Simulation summary

3C-SiC (space group F-43m), Rh on Si's site, 3C polytype, charge 0, spin 1/2, about C3v symmetry, nucleus: Si with 4 C at 1.86 to 1.89 Å, 3.12 Å from the atom with the most spin, mean of 3 alike
functional: r2SCAN on HSE06 geometries
integrated spin magnetization in the atom's Voronoi volume: 0.021 electrons

zincblende InP, antisite P on the In sublattice paired with a Mg-for-In substitution, charge 0, spin 1/2, about C1 symmetry, nucleus: In with 4 P at 2.54 to 2.61 Å, 6.43 Å from the atom with the most spin
functional: DD-PBE0 on HSE06 geometries
integrated spin magnetization in the atom's Voronoi volume: 0.017 electrons

Si-I, substitutional Te paired with substitutional Sb, charge 0, spin 1/2, about C3v symmetry, nucleus: Si with 4 Si at 2.34 to 2.36 Å, 5.75 Å from the atom with the most spin, mean of 3 alike
functional: r2SCAN on HSE06 geometries
remark: the cell is far too small for this state
integrated spin magnetization in the atom's Voronoi volume: 0.005 electrons

α-quartz SiO2 (space group P3221), Hf on Si's site next to Sn on Si's site, charge +1, spin 1/2, about C1 symmetry, nucleus: Si with 4 O at 1.61 to 1.62 Å, 4.74 Å from the atom with the most spin
functional: HSE
integrated spin magnetization in the atom's Voronoi volume: 0.000 electrons

hexagonal La<sub>2</sub>O<sub>3</sub> (space group P-3m1), La monovacancy paired with a F-for-O substitution, charge -3, spin 1/2, on the O site with 4 La at a mean 2.39 Å, about Cs symmetry, nucleus: La with 6 O at 2.38 to 2.73 Å and 1 F at 2.48 Å, with the most spin, mean of 2 alike
functional: DD-PBE0 on HSE06 geometries
integrated spin magnetization in the atom's Voronoi volume: 0.080 electrons

alpha-Al<sub>2</sub>O<sub>3</sub> (space group R-3c), Cd-for-Al substitution, charge +1, spin 1, about C3 symmetry, nucleus: Cd with 6 O at 2.04 to 2.15 Å, part of the defect, 2.15 Å from the atom with the most spin
functional: PBEsol on HSE06 geometries
integrated spin magnetization in the atom's Voronoi volume: 0.245 electrons

wurtzite AlN, Pd-for-Al substitution, charge -2, spin 1/2, about Cs symmetry, nucleus: Pd with 4 N at 2.15 to 2.31 Å, part of the defect and with the most spin
functional: r2SCAN on HSE06 geometries
integrated spin magnetization in the atom's Voronoi volume: 0.662 electrons

rutile O<sub>2</sub>Ti (space group P4<sub>2</sub>/mnm), Pt-for-Ti substitution, charge +2, spin 1, about C1 symmetry, nucleus: O with 3 Ti at 1.91 to 2.00 Å, 2.77 Å from the atom with the most spin, mean of 2 alike
functional: r2SCAN on HSE06 geometries
integrated spin magnetization in the atom's Voronoi volume: 0.019 electrons

baddeleyite-type HfO<sub>2</sub>, La-for-Hf substitution paired with a F-for-O substitution, charge -1, spin 1/2, on the O site with 3 Hf at a mean 2.08 Å, about C1 symmetry, nucleus: Hf with 6 O at 2.07 to 2.28 Å and 1 F at 2.12 Å, with the most spin
functional: DD-PBE0 on HSE06 geometries
remark: this charge is never the stable one
integrated spin magnetization in the atom's Voronoi volume: 0.291 electrons

cubic O<sub>3</sub>Y<sub>2</sub>, Y monovacancy paired with a Si-for-Y substitution, charge -1, spin 1/2, on the Y site with 6 O at a mean 2.28 Å and the Y site with 6 O at a mean 2.28 Å, about C1 symmetry, nucleus: Si with 4 O at 1.65 to 1.69 Å, part of the defect, 3.04 Å from the atom with the most spin
functional: PBEsol on HSE06 geometries
remark: this charge is never the stable one
integrated spin magnetization in the atom's Voronoi volume: -0.002 electrons

zircon-type HfO<sub>4</sub>Si, antisite Si on the Hf sublattice paired with an Al-for-Si substitution, charge -2, spin 1/2, about C1 symmetry, nucleus: Si with 3 O at 1.67 to 1.77 Å, part of the defect and with the most spin
functional: DD-PBE0 on HSE06 geometries
integrated spin magnetization in the atom's Voronoi volume: 0.626 electrons

diamond-cubic Ge (space group Fd-3m), Ga–vacancy pair, at the measured lattice, charge 0, spin 1/2, about Cs symmetry, nucleus: Ge with 3 Ge at 2.48 to 2.53 Å, 3.58 Å from the atom with the most spin, mean of 2 alike
functional: HSE
remark: sensitive to the k-mesh
integrated spin magnetization in the atom's Voronoi volume: 0.050 electrons
s contribution to the site's PAW-sphere spin magnetisation: 0.012 electrons
atomic p spin population ρ<sub>p</sub> (PAW sphere): 0.015 electrons
atomic d spin population ρ<sub>d</sub> (PAW sphere): 0.002 electrons